Computed values

Formula  Case  Method  Remark  ¹⁷O quadrupolar coupling constant C_Q [MHz]  Asymmetry parameter η of the electric field gradient tensor
am-InGaZnO4  O atom (neighbours Ga at 1.85 Å (which has 4 O), Ga at 1.86 Å (4 O), Zn at 2.00 Å (4 O); 2.83 Å from the defect) at an O vacancy (charge +2; the missing O was bonded to 1 In and 2 Ga; nearest metals In at 2.1 Å, Ga at 2.6 Å, Ga at 2.7 Å, Ga at 2.8 Å and Zn at 3.0 Å)  LAK on r2SCAN geometries  such values missed their lab check; a learned potential made the glass; includes a lasting rearrangement of the glass  4.81  0.80